short-circuited NiSi₂(111)/wz-Al₀.₆₇Sc₀.₃₃N(0001)/NiSi₂(111) heterostructure with each electrode terminated by its Si plane, 8 cation planes thick, ordered alloy with zigzag chains of the rarer cation, fluorite-type NiSi2 strained to fit the film, abrupt single-domain model, polarized from bottom to top, with one N moved from the film's outermost layer into the electrode at the top interface, one per 83 Å², neutral cell by r2SCAN+rVV10 (remark: not checked against measurements) -> distance from the emptied site to the nearest Si (after relaxation) 2.47 Å, distance from the emptied site to the nearest Sc (after relaxation) 2.38 Å, distance from the emptied site to the nearest N (after relaxation) 2.94 Å, distance from the emptied site to the nearest Al (after relaxation) 2.05 Å, distance from the moved N to the nearest Si (after relaxation) 1.73 Å, distance from the moved N to the nearest Ni (after relaxation) 1.99 Å